Calculated properties

According to r2SCAN+rVV10, the etch step (*O)2SiF2 + CF4(g) → (*O)SiF3 + *OCF3 (CF4 breaking the Si-O back bond) on α-quartz SiO2(0001) with a surface F density of 9.7 nm⁻² (supercell cross-section 1.44 nm²) (remark: not checked against measurements) has an adsorption energy before reaction (negative if bound) of -0.22 eV, a reaction energy (from the separated reactants to the product) of 1.34 eV and a reaction energy (from the separated reactants to the product, at the best site found) of 0.92 eV.
According to LAK on r2SCAN geometries, a Zn atom (neighbours O at 1.91, 1.91 and 1.92 Å; nearest metal Zn at 3.08 Å; 2.05 Å from the defect) at an O vacancy (charge +1; the missing O was bonded to 2 In, 1 Ga and 1 Zn; nearest metals Zn at 2.1 Å, In at 2.2 Å, In at 2.3 Å, Ga at 2.5 Å and In at 3.3 Å) in amorphous In-Ga-Zn-O (In:Ga:Zn = 1:2:1) (remark: a learned potential made the glass; this form is never the stable one in HSE06) has a net s spin on the atom (in its PAW sphere) of 0.028 electrons, a net p spin on the atom (in its PAW sphere) of 0.035 electrons and a net d spin on the atom (in its PAW sphere) of 0.011 electrons.
At the DFT-HSE06 level, an O vacancy with added 2 F near the interface of amorphous HfO2 on amorphous InGaZn4O7 (1.8 Å into the amorphous HfO2 from interface 1) (remark: one site in one model; the defect moves or rebonds away from this site; a lower structure may be missing; not checked against measurements) shows a binding energy (positive if bound) relative to 2 separate atoms of interstitial F 4.1 Å into the amorphous HfO2 (Fermi level at the VBM of amorphous InGaZn4O7) of -5.80 eV, a binding energy (positive if bound) relative to 2 separate atoms of interstitial F 4.1 Å into the amorphous HfO2 (Fermi level at mid-gap of amorphous InGaZn4O7) of -0.85 eV and a binding energy (positive if bound) relative to 2 separate atoms of interstitial F 4.1 Å into the amorphous HfO2 (Fermi level at the CBM of amorphous InGaZn4O7) of 0.19 eV.
At the ωB97M(2)//PBE0-D3(BJ) level, the gas-phase reaction MoI3 → MoI2 + I shows a bond dissociation enthalpy at 298 K of 257.1 kJ/mol.
According to PBE0-D3(BJ), the gas-phase reaction Mo(SiMe3)F5 → MoF5 + SiMe3 (remark: not checked against measurements) has a bond dissociation enthalpy at 298 K of 135.2 kJ/mol and a reaction entropy at 298 K and 1 bar of 190 J/(mol K).
At the r2SCAN + Landauer transport level, the Σ5 (001) twist grain boundary in bcc Mo (remark: this method missed its lab check; may not be converged) shows a specific resistance of 1.12 fΩ m², a mean electron reflection probability of 58.0 % and a Landauer conductance per area of 0.5194 ×10¹⁵ S/m².
At the ωB97M-V//r2SCAN+rVV10 level, the reaction Mg(NMe2)* + F* + Ga(NMe2)3(g) → Mg(NMe2)2* + GaF(NMe2)2(g) at a top Mg atom (originally bonded to 5 F) on MgF2(110) (1.58 nm² cell) (remark: not checked against measurements; a state may be metastable) shows a reaction energy of the ligand's uptake of 2.06 eV.
According to r2SCAN+rVV10, the reaction C5HF6O2* + H2O → Hhfac + OH* at a full inhibitor layer of hexafluoroacetylacetone (enol) (bound by Hhfac → C5HO2F6* + ½ H2; 2.0 per nm²) on pristine W(110) (simulation cell cross-section 1.48 nm²) (remark: this method missed its lab check on layers' densities and losses) has an activation barrier (from the adsorbed state) of 0.64 eV, a transition-state energy (relative to the separated reactants) of -0.49 eV, a reaction energy (from the separated reactants to the adsorbed products) of -0.68 eV, a reaction energy (from the separated reactants to the separated products) of 3.03 eV and a desorption energy of the gaseous product of 3.71 eV.
According to transition-state theory on ωB97M-V//PBE0-D3(BJ), the gas-phase reaction GeEtCl3 → GeHCl3 + C2H4 (remark: not checked against measurements) has a log10 of the high-pressure rate constant in s⁻¹ (200 °C) of -27.6, a log10 of the high-pressure rate constant in s⁻¹ (300 °C) of -20.5 and a log10 of the high-pressure rate constant in s⁻¹ (400 °C) of -15.5.
According to optB88-vdW//rev-vdW-DF2, SiF2(CH3)2_ads on ruthenium (0001) (remark: the same calculation in rev-vdW-DF2 missed its lab check on binding energies) has a harmonic free energy of adsorption at 10 Pa (200 °C) of 0.66 eV, a harmonic free energy of adsorption at 10 Pa (300 °C) of 0.89 eV and a harmonic free energy of adsorption at 10 Pa (400 °C) of 1.11 eV.
At the DFT-r2SCAN level, Th-doped Σ3 (111)[1-10] symmetric tilt grain boundary of fcc Ir (substitutional at an Ir site 2.2 Å from the GB plane, one solute per 0.77 nm²) (remark: this method missed its lab check) shows a segregation energy from a substitutional site in bulk Ir (negative if bound) of -0.21 eV.
At the RPBE ΔSCF on r2SCAN+rVV10 geometries level, a surface Ni atom (bonded to 4 Si, and to 2 C of the adsorbate; 0.2 Å above the adsorbate-free surface's top heavy atom) beside intact adsorbed benzene on pristine NiSi(010) in the Pnma setting with b as the smallest lattice parameter (0.89 nm⁻² coverage) (remark: its lab check passed, but had no case like this; the thin slab distorts; the surface is metastable, as it has a lower form) shows a core-level Ni 2p3/2 binding-energy shift (relative to the substrate's own line) of -0.54 eV.